GeSi2N4 [#122] by HSE06@PBE → theoretical minimum vertical band gap 4.737 eV